{"compound": "AsH3 on the 0.25 ML hcp-O (2×2) precovered Ru(0001) surface", "system": "coverage 0.99 × 10¹⁴ cm⁻², molecular state", "method": "rev-vdW-DF2", "remark": "at best metastable, as a reacted form is lower in r2SCAN+rVV10", "shortest bond length between an As atom of the adsorbate and an Ru atom of the surface [Å]": 2.46}